Calculated properties

formula  case  functional  remark  result
amorphous MoO3 surface bearing 4.1 OH groups per square nanometer, a model of the native oxide on Mo metal  reaction [C4H9O3P]H* + MoO2Cl2 → [C4H9O3P]MoO2Cl* + HCl at a full inhibitor layer of butylphosphonic acid (bound by BuPO3H2 + OH* → PC4H10O3* + H2O; 3.4 per nm²), less one molecule per cell,, 1.46 nm² supercell  ωB97M-V//r2SCAN+rVV10  not checked against measurements; a structure isn't fully relaxed; from a constrained structure, not a true saddle; one patch of a glass that a learned potential made; the reference layer relaxed to a lower form  TS energy relative to separated reactants -0.09 eV; transition-state energy relative to the adsorbed state 0.67 eV
amorphous HfO2 with 6.7 OH per nm²  reaction O-[C3H9Si]* + HfI4 → O-HfI3* + [C3H9Si]I at a full inhibitor layer of (dimethylamino)trimethylsilane (bound by SiMe3(NMe2) + H* → SiC3H9* + C2H7N; 2.5 per nm²), less one molecule per cell,, 1.19 nm² cell  rev-vdW-DF2//r2SCAN+rVV10  not checked against measurements; one patch of a glass that a learned potential made  TS energy relative to separated reactants 0.29 eV; transition-state energy relative to the adsorbed state 1.24 eV; ΔE_rxn (separated reactants → adsorbed products) -0.75 eV; net reaction energy with reactants and products at infinite separation -0.44 eV
amorphous SiO2 with 4.1 OH per nm²  reaction [C5H9O2]* + MoO2Cl2 → Cl* + [C5H9O2]MoO2Cl at a full inhibitor layer of pivalic acid (bound by tBuCOOH + OH* → C5H9O2* + H2O; 2.8 per nm²), less one molecule per cell,, 1.45 nm² cell  optB88-vdW//r2SCAN+rVV10  not checked against measurements; one patch of a glass that a learned potential made; the slab has a lower form  TS energy relative to separated reactants 0.88 eV; transition-state energy relative to the adsorbed state 1.62 eV; ΔE_rxn (separated reactants → adsorbed products) 0.50 eV; net reaction energy with reactants and products at infinite separation 0.56 eV
BPSG dielectric containing three boron and two phosphorus atoms per 14 silicon atoms (represented by Si28B6P4O75)  reaction P-O + H2 → P-H + H-O of one molecule with one P-O bond, for one 1.57 Å bond taken as typical, with O (linking 1 P and 1 Si at 128°) displaced from the attacked P (4-fold coordinated by O)  rev-vdW-DF2 on r2SCAN+rVV10 geometries  barely checked against measurements; the glass is a bond-switching model; probably about 0.2 eV too low, to judge by coupled cluster on molecules; the highest of 2 saddles; the H passes by way of another atom; a higher saddle may lie on the way  energy of the transition state with respect to the separated reactants (free molecule and glass) 2.11 eV; transition-state energy above the molecule's lowest state beside the bond 2.18 eV
Ru (0001), bare  reaction [CH3O3S]* + Ru(EtCp)2 → EtCp* + [CH3O3S]Ru(EtCp)* (Ru(EtCp)2 = bis(ethylcyclopentadienyl)ruthenium) at a full inhibitor layer of methanesulfonic acid (bound by MeSO3H → CH3SO3* + ½ H2; 5.7 per nm²), 1.57 nm² supercell  rev-vdW-DF2//r2SCAN+rVV10  not checked against measurements; a surface atom is drawn up, over an unknown barrier; an inhibitor lifts off the surface, over an unknown barrier; from a constrained structure, not a true saddle; includes a rearrangement of the surface; its electronic state is in doubt  TS energy relative to separated reactants 6.93 eV; transition-state energy relative to the adsorbed state 7.61 eV
amorphous Si3N4 with surface densities of 4.3 NH2 and 4.3 NH per nm²  reaction [C4H7O2]* + MoO2Cl2 → Cl* + [C4H7O2]MoO2Cl at a full inhibitor layer of butanoic acid (bound by nPrCOOH + NH2* → C4H7O2* + NH3; 4.3 per nm²), less one molecule per cell,, 1.16 nm² supercell  optB88-vdW//r2SCAN+rVV10  not checked against measurements; an unconfirmed saddle; its edge-sharing tetrahedra may be unusually reactive; one patch of a glass that a learned potential made; the slab has a lower form  TS energy relative to separated reactants 0.78 eV; transition-state energy relative to the adsorbed state 1.66 eV
mono-Cl-terminated Si(111), one Cl per top-layer Si  etch step Cl(g) → Cl (on the site's own Si), with the surface's Si-Si and Si-Si (the named bond) parted (the first reaction of Cl• near the Si-Si back bond of (*Si)2SiCl2; once the site has reacted with 1 Cl2), 1.15 nm² surface cell  HSE06-D3(BJ)//r2SCAN+rVV10  this method missed its lab check on barriers; an adsorbed atom starts beneath the surface; another bond may react more easily; includes the strain of a crowded layer; semilocal DFT tends to lower or remove radicals' barriers; without the halogen atom's spin-orbit coupling  TS energy relative to separated reactants 0.15 eV
Mo (110), bare  reaction [C2H5S]* + Mo(CO)6 → [C2H5S]Mo(CO)5* + CO at a full inhibitor layer of ethanethiol (bound by EtSH → C2H5S* + ½ H2; 5.9 per nm²), 1.54 nm² supercell  optB88-vdW//r2SCAN+rVV10  not checked against measurements; from a constrained structure, not a true saddle  TS energy relative to separated reactants 3.64 eV; transition-state energy relative to the adsorbed state 4.21 eV
amorphous SiOCN containing 11 atomic percent hydrogen (modeled as Si40O40N18C10H14)  reaction Si-O + H2 → Si-H + H-O of one molecule with one Si-O bond, at one 1.66 Å bond picked for a low product, with the attacked Si bonded to 2 O, 1 N and 1 C, and the leaving O to 2 Si at an angle of 172° to the bond  r2SCAN+rVV10  barely checked against measurements; the glass is a bond-switching model; probably about 0.2 eV too low, to judge by coupled cluster on molecules  energy of the transition state with respect to the separated reactants (free molecule and glass) 2.16 eV; transition-state energy above the molecule's lowest state beside the bond 2.13 eV
Cu (111), bare  reaction Hf(NMe2)4 → C8H23HfN4* + H* (by C-H scission; Hf(NMe2)4 = tetrakis(dimethylamido)hafnium) at a full inhibitor layer of 1,2,4-triazole (bound by triazole → C2H2N3* + ½ H2; 5.4 per nm²), less one molecule per cell,, 1.48 nm² supercell  rev-vdW-DF2//r2SCAN+rVV10  not checked against measurements; the inhibitors move aside, over an unknown barrier  TS energy relative to separated reactants -0.71 eV; transition-state energy relative to the adsorbed state 0.53 eV; ΔE_rxn (separated reactants → adsorbed products) -1.63 eV
La2Si2O7 in non-crystalline form  reaction Si-O + H2O → Si-OH + H-O of one molecule with one Si-O bond, at one 1.62 Å bond selected for low product energy, attacked Si coordinated by 4 O, leaving O by 1 Si and 2 La, its other bonds at 100° and 145° to the breaking bond  rev-vdW-DF2 on r2SCAN+rVV10 geometries  barely checked against measurements; a learned potential made the glass; other bonds change too; probably about 0.2 eV too low, to judge by coupled cluster on molecules; the search is unsure in glasses with a metal; a higher saddle may lie on the way  energy of the transition state with respect to the separated reactants (free molecule and glass) 0.67 eV
amorphous InGaZnO4 with 6.9 OH per nm²  reaction O-H* + Ru(EtCp)2 → O-Ru(EtCp)* + EtCpH (Ru(EtCp)2 = bis(ethylcyclopentadienyl)ruthenium) at a full inhibitor layer of (dimethylamino)trimethylsilane (bound by SiMe3(NMe2) + H* → SiC3H9* + C2H7N; 3.4 per nm²), 1.16 nm² cell  HSE06-D3(BJ)//r2SCAN+rVV10  not checked against measurements; from a constrained structure, not a true saddle; one patch of a glass that a learned potential made; the slab has a lower form  TS energy relative to separated reactants 4.65 eV; transition-state energy difference between the inhibited and uninhibited surfaces (inhibited − uninhibited, each at its best site) 3.93 eV
amorphous WO3 with 4.1 OH per nm² (a model of tungsten's native oxide)  reaction [C4H12NSi]H* + MoO2Cl2 → [C4H12NSi]MoO2Cl* + HCl at a full inhibitor layer of bis(dimethylamino)dimethylsilane (bound by SiMe2(NMe2)2 + 2 H* → SiC4H13N* + C2H7N; 2.0 per nm²), 1.46 nm² cell  r2SCAN+rVV10  not checked against measurements; from a constrained structure, not a true saddle; one patch of a glass that a learned potential made; other bonds change too; the reference layer relaxed to a lower form  TS energy relative to separated reactants 0.03 eV; transition-state energy relative to the adsorbed state 0.91 eV
bare W(110)  reaction HfCp(NMe2)3 → C11H22HfN3* + H* (by C-H scission; HfCp(NMe2)3 = (cyclopentadienyl)tris(dimethylamido)hafnium) at a full inhibitor layer of isopropanol (bound by iPrOH → C3H7O* + ½ H2; 4.0 per nm²), less one molecule per cell,, 1.48 nm² cell  optB88-vdW//r2SCAN+rVV10  not checked against measurements; an unconfirmed saddle  TS energy relative to separated reactants 0.25 eV; transition-state energy relative to the adsorbed state 1.18 eV; transition-state energy difference between the inhibited and uninhibited surfaces (inhibited − uninhibited, each at its best site) 2.77 eV
a-SiC:H (42 at.% H, Si40C44H60)  reaction Si-Si + H2 → Si-H + H-Si of one molecule with one Si-Si bond, one scissile bond of 2.4 Å chosen for a low-energy transition state, 3 C and 1 Si around the attacked Si, 3 C and 1 Si around the leaving Si at 96°, 101° and 118° to the scissile bond  PBE0-D3(BJ) on r2SCAN+rVV10 geometries  barely checked against measurements; the glass is a bond-switching model; other bonds change too; probably about 0.2 eV too low, to judge by coupled cluster on molecules; the highest of 2 saddles  energy of the transition state with respect to the separated reactants (free molecule and glass) 1.93 eV; transition-state energy above the molecule's lowest state beside the bond 2.06 eV
Cu2O(100) with 5.6×10¹⁴ cm⁻² bridging OH (copper native oxide model)  reaction [C5H7O2]* + Hf(NMe2)4 → NMe2* + [C5H7O2]Hf(NMe2)3* (Hf(NMe2)4 = tetrakis(dimethylamido)hafnium) at a full inhibitor layer of acetylacetone (enol) (bound by Hacac + OH* → C5H7O2* + H2O; 2.8 per nm²), 1.43 nm² supercell  HSE06-D3(BJ)//r2SCAN+rVV10  not checked against measurements; from a constrained structure, not a true saddle  TS energy relative to separated reactants 1.55 eV; transition-state energy relative to the adsorbed state 2.20 eV
amorphous Al2O3 with 7.2 OH per nm²  reaction O-H* + Ru(tmm)(CO)3 → O-Ru(CO)3(tmm·H)* (Ru(tmm)(CO)3 = tricarbonyl(trimethylenemethane)ruthenium) at a full inhibitor layer of (dimethylamino)trimethylsilane (bound by SiMe3(NMe2) + H* → SiC3H9* + C2H7N; 2.7 per nm²), 1.11 nm² cell  r2SCAN+rVV10  not checked against measurements; one patch of a glass that a learned potential made; the slab has a lower form  TS energy relative to separated reactants 2.04 eV; transition-state energy relative to the adsorbed state 2.70 eV; transition-state energy difference between the inhibited and uninhibited surfaces (inhibited − uninhibited, each at its best site) 1.57 eV; ΔE_rxn (separated reactants → adsorbed products) 1.14 eV
pristine (100) surface of TiN  reaction MoOF4 → MoOF3* + F* at a full inhibitor layer of aniline (bound by aniline → C6H6N* + ½ H2; 4.5 per nm²), 1.78 nm² supercell  r2SCAN+rVV10  not checked against measurements; the inhibitors move aside, over an unknown barrier; the top may be a constrained point on the way into the layer  TS energy relative to separated reactants 0.35 eV; transition-state energy difference between the inhibited and uninhibited surfaces (inhibited − uninhibited, each at its best site) 4.41 eV
OSG network (SiCOH) of composition Si27C18O45H54 with 1.5 silicon atoms per CH3 group  reaction Si-CH3 + H2O → Si-OH + CH4 of one molecule with one Si-CH3 bond, one representative site, d(Si–C) = 1.84 Å, attacked Si bound to 3 O + 1 C, leaving C to 3 H + 1 Si, ∠Si–C–X = 110°, 111°, 111°  rev-vdW-DF2 on r2SCAN+rVV10 geometries  barely checked against measurements; the glass is a bond-switching model; probably about 0.2 eV too low, to judge by coupled cluster on molecules  energy of the transition state with respect to the separated reactants (free molecule and glass) 1.73 eV; transition-state energy above the molecule's lowest state beside the bond 2.08 eV
disordered RuO2 layer on Ru(0001), with 3.8 OH per nm² (a model of ruthenium's native oxide)  reaction Ru(tmm)(CO)3 → Ru(tmm)(CO)2* + CO (Ru(tmm)(CO)3 = tricarbonyl(trimethylenemethane)ruthenium) at a full inhibitor layer of acetic acid (bound by AcOH + OH* → C2H3O2* + H2O; 3.8 per nm²), less one molecule per cell,, 1.57 nm² supercell  optB88-vdW//r2SCAN+rVV10  not checked against measurements; from a constrained structure, not a true saddle; its electronic state is in doubt; one patch of a glass that a learned potential made; the reference layer relaxed to a lower form; the true top may be higher  TS energy relative to separated reactants 0.51 eV; transition-state energy relative to the adsorbed state 1.45 eV; transition-state energy difference between the inhibited and uninhibited surfaces (inhibited − uninhibited, each at its best site) 0.22 eV
hydroxylated monoclinic ZrO2(-111), with 4.5 bridging OH per nm²  reaction O-H* + HfCl4 → O-HfCl3* + HCl at a full inhibitor layer of butanal (bound by butanal + H* → C4H9O*; 3.0 per nm²), less one molecule per cell,, 1.33 nm² cell  HSE06-D3(BJ)//r2SCAN+rVV10  not checked against measurements; from a constrained structure, not a true saddle; the true top may be higher  TS energy relative to separated reactants -2.88 eV; transition-state energy relative to the adsorbed state 0.46 eV; transition-state energy difference between the inhibited and uninhibited surfaces (inhibited − uninhibited, each at its best site) -0.08 eV
wurtzite CoO(0001) with 5.7 bridging OH per nm² (a model of native cobalt oxide)  reaction O-H* + Ru(tmm)(CO)3 → O-Ru(CO)3(tmm·H)* (Ru(tmm)(CO)3 = tricarbonyl(trimethylenemethane)ruthenium) at a full inhibitor layer of acetic acid (bound by AcOH + OH* → C2H3O2* + H2O; 5.7 per nm²), less one molecule per cell,, 1.40 nm² supercell  optB88-vdW//r2SCAN+rVV10  not checked against measurements; a higher saddle may lie on the way; an unconfirmed saddle; this method nearly closes the oxide's gap  TS energy relative to separated reactants 0.59 eV; transition-state energy relative to the adsorbed state 1.46 eV; transition-state energy difference between the inhibited and uninhibited surfaces (inhibited − uninhibited, each at its best site) 0.43 eV
hydroxylated ZnO (wurtzite) (0001), 5.6 bridging OH/nm^2  reaction O-ZnEt* + O3 → O-Zn(OOOEt)* (oxidant's insertion; following O-H* + ZnEt2 → O-ZnEt* + C2H6; the grafted Zn is bonded to one O and one OH of the surface), 1.08 nm² surface cell  HSE06-D3(BJ)//r2SCAN+rVV10  not checked against measurements; one determinant describes ozone poorly; the polar slab has an unscreened field  transition state energy with respect to the isolated reactants -1.09 eV; ΔE‡_rev 2.06 eV
amorphous GeO2  reaction Ge-O + H2O → Ge-OH + H-O of one molecule with one Ge-O bond, lowest found in a search over such bonds  r2SCAN on r2SCAN+rVV10 geometries  barely checked against measurements; a learned potential made the glass; probably about 0.2 eV too low, to judge by coupled cluster on molecules  energy of the transition state with respect to the separated reactants (free molecule and glass) 0.11 eV